DFT results

TASK on r2SCAN geometries predicts that C-doped BAs (F-43m, 6.25% of As sites substituted, 2.3×10²¹ cm⁻³) (periodic charge-neutral doping, pristine r2SCAN lattice constants, SOC not included) (remark: not checked against measurements) has a Fermi level penetration into the valence band (rigid bands of the pure host, same hole density) of 0.669 eV and a g(EF) of the undoped host in the rigid-band model at equal hole concentration of 5.8e+21 per eV per cm³.